DFT results

diamond cubic Si (Fd3̄m), substitutional selenium, charge +1, spin 1/2, about Td symmetry by PBEsol on HSE06 geometries → net spin on all the Se atoms 0.04 electrons, net spin on all the Si atoms 0.96 electrons